{"formula": "a-InGaZnO4 cooled at a rate of 270 × 10¹² K/s", "case": "Zn atom (bonded to 4 O; 2.57 Å from the defect) at interstitial H (charge +1; as a hydroxyl; nearest metals Zn at 2.4 Å, Zn at 2.5 Å, Zn at 2.6 Å, Ga at 2.6 Å and In at 2.6 Å)", "xc": "r²SCAN", "remark": "such values missed their lab check; a learned potential made the glass", "QCC C_Q for Zn-67 [MHz]": -17.0, "asymmetry parameter of the nuclear quadrupole interaction": 0.71}
{"formula": "amorphous mixed oxide of indium, gallium and zinc in the atomic proportions 1:3:6", "case": "Zn atom (bonded to 4 O; to 5 O without the defect; 3.94 Å from the defect) at interstitial H (charge -1; as H on metal; nearest metals Zn at 1.7 Å, In at 1.8 Å, In at 2.7 Å, Zn at 3.3 Å and In at 3.4 Å)", "xc": "HSE06 on r2SCAN geometries", "remark": "such values missed their lab check; a learned potential made the glass; usually not the lowest form at this charge; the sign means little, as η is near 1", "QCC C_Q for Zn-67 [MHz]": 18.5}